Calculated properties

Calculations on a Zn atom (bonded to 4 O; 2.54 Å from the defect) at interstitial H (charge +1; as a hydroxyl; nearest metals Zn at 2.5 Å, In at 2.6 Å, Ga at 2.9 Å, Zn at 2.9 Å and Zn at 3.1 Å) in non-crystalline InGaZnO4 formed by cooling at 3 kelvin per picosecond with r²SCAN (remark: not checked against measurements; a learned potential made the glass; includes a lasting rearrangement of the glass; without the cell's charged background, about 0.2 eV higher per unit of positive charge; with the core hole its sign may differ) yield an initial-state Zn 1s binding-energy shift (relative to its element's mean in the defect-free film) of 0.27 eV and an initial-state Zn 1s binding-energy shift (relative to the same atom without the defect) of -0.09 eV.